Crystal; Space group; System; Theory; Remark; Result
α-quartz GeO2; -; Ru_Ge center; DFT (r2SCAN); the spin is unsure; "Ru local moment for q = +2 (PAW sphere) 1.13 μ_B; Ru local moment for q = +1 (PAW sphere) 0.61 μ_B; Ru local moment for q = -1 (PAW sphere) 0.79 μ_B; Ru local moment for q = -2 (PAW sphere) 1.44 μ_B"
zeta-Nb2O5; -; Ru_i center; DFT (r2SCAN); "the spin is unsure; a lower state may be missing"; "Ru local moment for q = +6 (PAW sphere) 1.36 μ_B; Ru local moment for q = +5 (PAW sphere) 2.00 μ_B; Ru local moment for q = +4 (PAW sphere) 1.48 μ_B; Ru local moment for q = +3 (PAW sphere) 0.82 μ_B"
B-Ta2O5; C2/c; interstitial Ru; DFT (r2SCAN); "the spin is unsure; a lower state may be missing"; "Ru local moment for q = +6 (PAW sphere) 1.39 μ_B; Ru local moment for q = +5 (PAW sphere) 2.01 μ_B; Ru local moment for q = +4 (PAW sphere) 1.47 μ_B; Ru local moment for q = +3 (PAW sphere) 0.80 μ_B"
CdI2-type HfS2; -; Ru_Hf center; r2SCAN+rVV10; the spin is unsure; Ru local moment for q = -1 (PAW sphere) 0.86 μ_B
m-ZrO2; -; Ru_i center; DFT (r2SCAN); "the spin is unsure; a lower state may be missing"; "Ru local moment for q = +4 (PAW sphere) 1.41 μ_B; Ru local moment for q = +3 (PAW sphere) 0.79 μ_B; Ru local moment for q = +1 (PAW sphere) 0.87 μ_B"
GaAl7N8; Cm, #8; Ru_Ga center, an ordered alloy; DFT (r2SCAN); the spin is unsure; "Ru local moment for q = +2 (PAW sphere) 0.65 μ_B; Ru local moment for q = 0 (PAW sphere) 0.68 μ_B; Ru local moment for q = -2 (PAW sphere) 2.12 μ_B"
alpha-As2Se3; -; Ru_i center; r2SCAN+rVV10; "the spin is unsure; a lower state may be missing"; Ru local moment for q = -1 (PAW sphere) 0.48 μ_B